Within HSE06 ΔSCF on r²SCAN+rVV10 geometries, a Br atom (bonded to Si, and to 2 Hf of the surface) of intact adsorbed SiBr4 on hydroxylated m-HfO₂(1̄11) slab with 2.3 singly coordinated and 2.3 bridge-bonded OH groups per nm² of surface (coverage 0.76 per nm²) (remark: not checked against measurements; partly dissociated, with a bond stretched by over 18%; at best metastable, as a reacted form is lower) is found to have a core-level Br 3d5/2 binding-energy shift (relative to Br bonded to Si in gaseous SiBr4) of -2.81 eV. A Br atom (bonded to 3 Ir of the surface; Br-surface Ir 2.54 to 2.80 Å) of reacted SiBr4 (split into Br2Si (on Ir and O) and 2 × Br (on Ir)) on Ir(111) with a quarter monolayer of O adsorbed at fcc hollows in a (2×2) pattern (coverage 0.98 per nm²) was studied in PBEsol ΔSCF on r²SCAN+rVV10 geometries (remark: not checked against measurements; other products may be lower), where its core-level Br 3d5/2 binding-energy shift (relative to Br bonded to Si in gaseous SiBr4, after adding the adsorbate-free surface's work function) equals -2.14 eV.